First-principles data

| compound | symmetry | system | functional | remark | result |
|---|---|---|---|---|---|
| a-In-Ga-Zn-O (In:Ga:Zn = 1:4:1) containing an H_i defect | - | charge: -1, H–Ga bonds: 1.58 Å and 2.12 Å, nearest O to H: 2.67 Å | DFT-r2SCAN | a learned potential made the glass; this method's wavenumbers just missed their lab check | frequency of the highest harmonic H mode 1838 1/cm; H Bader charge -0.43 e |
| methylated amorphous SiO2 with 2.8 Si-CH3/nm² and 1.4 OH/nm² (model of SiOCH) | - | reaction OH* + BuPO3H2 → O2P(OH)Bu* + H2O (BuPO3H2 = butylphosphonic acid), at a gas pressure of 10 Pa, in a 1.45 nm² simulation cell | transition-state theory on optB88-vdW//r2SCAN+rVV10 | r2SCAN+rVV10 missed its lab check on sticking probabilities; one patch of a glass that a learned potential made; the slab may have a lower form | k_B T² d ln k/dT for the reaction from the adsorbed state at 250 °C 0.86 eV; log10(k/s⁻¹) from the adsorbed state at 250 °C 3.5; log10 k_r (reverse reaction, k_r in s⁻¹) at 250 °C 7.4; log10 of the reaction probability per impingement at T = 250 °C -3.2 |
| CoSi2 | Fm-3m | unsupported (111) film with a thickness of 0.51 nm, made, 5-layer slab, Si-terminated on both sides, outermost Si–Si interlayer spacing 1.53 Å before relaxation | PBEsol on rescaled r2SCAN geometries | this method missed its lab check on elements' work functions | WF 5.53 eV |
| bare a-InGaZnO4 | - | C atom (bonded to 2 O and C) of intact adsorbed acetic acid, at a coverage of 0.86/nm² | r2SCAN on r2SCAN+rVV10 geometries | one small patch, and a learned potential made the glass; at best metastable, as a reacted form is lower | ground-state Bader charge of C 1.63 e |
| CH3NH2 adsorbed on Mo(110) | - | - | detailed balance with unit sticking on rev-vdW-DF2 | this method missed its lab check on binding energies | log₁₀ of the desorption rate coefficient in s⁻¹ at 200 °C 3.5; log₁₀ of the desorption rate coefficient in s⁻¹ at 300 °C 5.7; log₁₀ of the desorption rate coefficient in s⁻¹ at 400 °C 7.2 |
| (21-31) twin boundary of hexagonal close-packed Re | - | - | DFT-PBEsol | the same calculation in r2SCAN missed its lab check | grain-boundary energy, γ_GB 1.842 J/m^2 |
| Ru | P63/mmc | unsupported (0001) film with a thickness of 1.07 nm, made, conduction along [1-100] at 300 K, 5 atomic planes thick | RPBE on rescaled r2SCAN geometries | not checked against measurements | conductance per unit width in the ballistic limit (Fermi energy shifted by -0.2 eV) 21.6 G₀/nm; conductance per unit width in the ballistic limit (Fermi energy shifted by -0.1 eV) 23.0 G₀/nm; conductance per unit width in the ballistic limit (Fermi energy shifted by +0.1 eV) 24.8 G₀/nm; conductance per unit width in the ballistic limit (Fermi energy shifted by +0.2 eV) 24.6 G₀/nm |
| the aqueous equilibrium [Ti(OH)4(H2O)2] + C2H2O4 ⇌ [Ti(C2O4)(OH)2(H2O)2] + 2 H2O | - | ligand, in any protonation state: oxalate | ωB97M-V/SMD//B3LYP-D4 with no outer waters | not checked against measurements, and ωB97M-V/SMD's mean absolute error on binding constants is 8.1 log units | log K at 25 °C 13.8; standard free energy of reaction (ΔG°_r, 25 °C) -78.8 kJ/mol |
| interstitial Cl in amorphous In-Ga-Zn oxide (In:Ga:Zn = 2:2:1) | - | at a site where it rests at charge -1 as a chloride ion, with Cl bonded to In at 2.60 Å, In at 2.61 Å, In at 2.65 Å, In at 2.86 Å, Fermi level at the conduction band minimum, against ½Cl2 | DD-PBE0 | a learned potential made the glass; not checked against measurements; one site in one model | ΔE_f (charge -1) -1.36 eV |
| Pca2₁ Hf0.5Zr0.5O2 with 6.25% Ga on cation sites, compensated by vacancies on 1.56% of O sites | - | Hf15Zr15Ga2O63 SQS (one configuration), (001) film strained biaxially by +1%, collective polarization reversal, o-t-o path | r2SCAN+rVV10 | not checked against measurements; the tetragonal structure is distorted | energy barrier to polarisation reversal, ΔE_b 41.7 meV per formula unit; energy of the polarization-reversed state with respect to the starting state, for a fixed dopant arrangement 32.6 meV per formula unit; spontaneous polarisation along c, taken as half the switched charge 41.1 μC/cm² |
| the reaction Ti(CH3)Br3* → TiBr3* + CH3* on Al-terminated γ-TiAl(110) | - | - | harmonic transition-state theory on r2SCAN+rVV10//rev-vdW-DF2 | the same calculation in rev-vdW-DF2 missed its lab check on barriers; the energy of spin polarization is rev-vdW-DF2's; the slab's lower magnetic state isn't used | log₁₀(k_−1/s⁻¹), reverse step, per site with θ = 1 for each reacting adsorbate, T = 300 °C 10.1 |
| uncharged aqueous species [Ga(C6H5O7)(H2O)3] | - | octahedral, singlet, ligand bound by 1 alcohol O and 2 carboxyl O, protonated at carboxyl O; ligand, in any protonation state: citrate | B3LYP-D4/C-PCM with no outer waters | - | distance from the most positive H to its bonded O atom 0.973 Å; zero-point energy 510.9 kJ/mol; co-ordination number of the gallium centre 6 |
| gas-phase reaction Al(CH3CH(CH2)CH3)2(EtCp) → Al(CH3CH(CH2)CH3)2 + EtCp | - | - | r2SCAN+rVV10//PBE0-D3(BJ) | not checked against measurements | enthalpy of reaction at 298 K 317.4 kJ/mol |
| unsupported (110) nanosheet comprising 6 cationic layers of t-Hf0.5Zr0.5O2 (P42/nmc) | - | Miller indices referred to a 3.6 × 3.6 × 5.2 Å cell, alternating Hf and Zr planes, 1 O adsorbed as peroxide per 26 Å² cell on each surface | r2SCAN+rVV10 | not checked against measurements; it may have no barrier to the lower form; only metastable; the k-mesh can miss a band edge | ionisation energy I measured to the upper of the slab's two vacuum levels 7.30 eV; E_vac − E_VBM at the surface with the lower E_vac 7.22 eV; depth of the conduction band minimum below the higher of the two surface vacuum levels 3.36 eV; lower-vacuum-level-side electron affinity 3.28 eV; calculated E_gap (counting any surface states) 3.94 eV |
| single gas-phase pair of neutral Y and Hg atoms | - | lowest-energy state found, with respect to the isolated atoms | scalar-relativistic LDA | not checked against measurements | interaction energy at a separation of 2.4 Å 0.352 eV; interaction energy at a separation of 2.6 Å -0.285 eV; interaction energy at a separation of 2.8 Å -0.529 eV; interaction energy at a separation of 3 Å -0.578 eV |
| gaseous Si(NMe2) | - | name: (dimethylamido)silicon | CCSD(T)//ωB97X-D3(BJ) | not checked against measurements | first vertical ionization energy 6.48 eV; AIE 6.40 eV |
| monoclinic HfO2 | - | substitutional P on the O site (PO), 3-fold Hf-coordinated O site, mean distance 2.08 Å, total magnetic moment 1 μB for q = +6 and 0 μB for q = +5, metastable configuration for q = +5 | DFT-HSE06 | it has rearranged away from the named sites; one charge is never the lowest (negative U); an unsure charge correction; the host also self-traps holes; such energies were too low in their lab check | vertical optical transition energy for hole ionization at q = +6 3.58 eV |
| gas-phase reaction TaCl4(NEtMe) → TaCl4(NHMe) + C2H4 | - | - | transition-state theory on PBE0-D3(BJ) | not checked against measurements | log10 of the high-pressure-limit rate constant in s⁻¹ at 200 °C -15.9; log10 of the high-pressure-limit rate constant in s⁻¹ at 300 °C -10.6; log10 of the high-pressure-limit rate constant in s⁻¹ at 400 °C -7.0 |
| the gas-phase reaction vtms → SiH(CH3)3 + C2H2 | - | vtms: vinyltrimethylsilane, SiC5H12 | transition-state theory on PBE0-D3(BJ) with Lindemann falloff | the same calculation in ωB97M-V missed its lab check on main-group rates | log10 of the rate coefficient in s⁻¹ at 300 °C with N2 as bath gas at 100 Pa -20.0 |
| wurtzite AlN(0001) film sandwiched between Ti-terminated TiC(111) electrodes under short-circuit conditions | - | 8 cation planes thick, rock-salt TiC strained to fit the film, abrupt single-domain model, at the interface that the polarization points toward | r2SCAN+rVV10 | not checked against measurements; the film reconstructed here | distance between the film's outermost cation plane and the first electrode plane 2.35 Å; buckling Δz of the first electrode plane 0.00 Å; areal Bader charge density of the nearer half of the electrode 3.89 e/nm²; mean N Bader charge (outermost N sites of the film) -2.42 e; signed distance from the film's outermost cation plane to its outermost nitrogen atom (outward positive) -0.64 Å |
| one Pd atom on free-standing pristine graphene, at 6% biaxial tension | - | at the transition state for passing through | r2SCAN+rVV10 | - | distance of the atom from the monolayer mid-plane 0.79 Å; net Bader charge of Pd 0.48 e; Hirshfeld moment on Pd 0.00 μ_B; total spin magnetic moment 0 μ_B; nearest-neighbour Pd–C distance 1.91 Å; sheet deformation energy 8.78 eV |
| bare Ru(0001) surface versus a methylated amorphous SiO2 surface used to model SiOCH, with 2.8 Si-CH3 and 1.4 OH per nm² | - | initial uptake of tricarbonyl(2,3-dimethylbutadiene)ruthenium after the inhibitor bis(dimethylamino)dimethylsilane (100 Pa; a layer with a one-molecule gap in each cell wherever it stays, which leaves SiOCH with none), P_prec = 10 Pa | transition-state theory on r2SCAN+rVV10 (no better than guessing on published processes) | this method missed its lab check on sticking probabilities; first steps on ideal surfaces, not a film's selectivity; one patch of a glass that a learned potential made; the limits are for a further step that takes 1 s or no time; the slab may have a lower form; this approach missed its lab check on selectivity; uptake on Ru(0001) may be too high; uptake on SiOCH may be too low | lower bound on log10(r_uptake on Ru(0001) / r_uptake on SiOCH) at 250 °C 12.0; lower bound on log10(r_uptake on Ru(0001) / r_uptake on SiOCH) at 350 °C 11.1; upper limit of the common logarithm of the uptake rate on Ru(0001) divided by that on SiOCH, 250 °C 13.6; upper limit of the common logarithm of the uptake rate on Ru(0001) divided by that on SiOCH, 350 °C 13.7 |
| amorphous In-Ga-Zn-O (In:Ga:Zn = 4:1:1) | - | O atom (of a hydroxyl; neighbours In at 2.22 Å (which has 6 O), In at 2.28 Å (5 O), In at 2.30 Å (5 O); H at 1.007 Å; 1.01 Å from the defect) at interstitial H (charge +1; as a hydroxyl; nearest metals In at 2.7 Å, Ga at 2.7 Å, In at 2.7 Å, In at 2.8 Å and In at 2.9 Å) | LAK with a full core hole on r2SCAN geometries | such values missed their lab check; a learned potential made the glass | O K-edge onset energy relative to that of the same atom in the defect-free cell 2.04 eV; O K-edge XAS centroid shift vs. the same atom in the defect-free structure 1.04 eV |
| O vacancy in amorphous In–Zn–O with a cation ratio In:Zn of 1:1 | - | E_F at the CBM, referenced to ½O2 | DD-PBE0 | a learned potential made the glass; not checked against measurements; some of its traps are shallow in r2SCAN, and may ionise in a larger cell | σ(E_f) over sites, q = 0 0.37 eV |